Simulation summary

Task: estimate the r2SCAN result for a boron atom occupying a carbon lattice site (B_{C}) in Ge2Si5C (space group Amm2) (1 in 4).
Answer: substitutional energy -1.34 eV

Task: estimate the AM05 result for Cd substituting for Zn in LiNbO3-type ZnGeO3 (space group R3c) (1 in 8) (remark: doubtful: it includes the strain energy of another functional's geometry).
Answer: substitutional energy 1.20 eV

Task: estimate the SOGGA result for an aluminum atom occupying a germanium lattice site (Al_{Ge}) in Ga3PdCa3Ge2 (space group P31m) (1 in 6).
Answer: substitutional energy 1.22 eV

Task: estimate the HSE06 result for a gallium atom occupying a chromium lattice site (Ga_{Cr}) in CrCoCu2O4 (space group C2/m) (1 in 4).
Answer: substitutional energy 1.22 eV

Q: What does r²SCAN+rVV10 give for Ni substituting for V (site 3 of 3) in VWN2 (space group P3m1) (1 in 12) (remark: doubtful: it includes the strain energy of another functional's geometry)?
A: The substitutional energy is 3.46 eV.

Q: What does PET-OMat-S (machine-learned potential) give for Ga substituting for In in Y3Co3In (space group Cmcm) (1 in 6)?
A: The substitutional energy is -0.42 eV.

Q: What does MACE-MPA-0+D3(BJ) (machine-learned potential) give for a silicon atom occupying an antimony lattice site (Si_{Sb}) in PtFeTi2Sb2 (space group Fdd2) (1 in 8)?
A: The substitutional energy is 0.10 eV.

Q: What does MACE-MPA-0 (machine-learned potential) give for a platinum atom occupying a palladium lattice site (Pt_{Pd}) (next to 2 Al, 7 Pd and 4 Sc) in AlPd5Sc2 (space group Pbam) (1 in 20)?
A: The substitutional energy is -0.43 eV.